DFT results

amorphous InGaZnO4, O atom (bonded to 1 In, 1 Ga and 2 Zn; 3.40 Å from the defect) at an O vacancy holding one H (charge +1; as H on metal; the missing O was bonded to 2 In and 2 Zn; nearest metals In at 2.0 Å, Zn at 2.2 Å, Zn at 2.2 Å, In at 2.6 Å and Zn at 3.2 Å); LAK on r2SCAN geometries (remark: such values missed their lab check; a learned potential made the glass); ¹⁷O C_Q -3.00 MHz